DFT results

Zr6ZnSn (Pm-3) by r2SCAN meta-GGA => minimum Zr–Zr interatomic distance 2.73 Å, shortest Zr–Zn bond length 3.10 Å, shortest Zr–Sn bond length 3.12 Å
Ca2Pt6Sb (C2/m) by r2SCAN meta-GGA => interband ε2 at 3 eV 12, interband ε2 at 5 eV 5.9
ScSnTaO6 (P4_2nm) by HSE06 hybrid DFT => calculated direct band gap 4.23 eV, calculated band gap in the presence of spin-orbit coupling 4.23 eV, calculated direct band gap with SOC 4.23 eV
Cs2AgGa3F12 (R-3m) by r2SCAN shifted to the HSE06 gap => refractive index perpendicular to the c axis at 589 nm 1.49, refractive index nc at 589 nm 1.50
Ba3EuBr4F4 (P4mm) by r2SCAN+rVV10 => density of states effective mass for electrons 0.46 m0, conduction band effective density of states Nc at 300 K 7.9e+18 cm^-3, ΔE to next CB (same spin) 0.20 eV, spin splitting between the conduction band edges 0.03 eV, hole DOS effective mass 21 m0, 300 K effective density of valence-band states NV 2.4e+21 cm^-3
CaPdZn2 (Cmcm) by r2SCAN meta-GGA => formation enthalpy -0.51 eV atom⁻¹
Zr4Pt2N (Fd-3m) by r2SCAN meta-GGA => CIELAB lightness 73, a* (CIELAB colour) 4, CIELAB b* (+ yellow, − blue) 3, chroma in the CIE L*a*b* colour space 5
K3AlBr6 (Cmc2_1) by r2SCAN+rVV10 => formation enthalpy -1.66 eV atom⁻¹